Simulation summary

1. Hf₅Te₈ in C2/m: vdW-DF2 average DOS within approximately ±0.4 eV of the Fermi level 0.510 states/eV per atom
2. La₂Ni₂GeSi in P4mm, neutral germanium-on-silicon antisite, 24-atom cell: PBEsol average DOS within approximately ±0.4 eV of the Fermi level 0.847 states/eV per atom
3. YAuAgIn in Imm2: WC average DOS within approximately ±0.4 eV of the Fermi level 0.367 states/eV per atom
4. Pd₃Al in I4/mcm, lead on the aluminum site, 1 in 8: r2SCAN average DOS within approximately ±0.4 eV of the Fermi level 0.507 states/eV per atom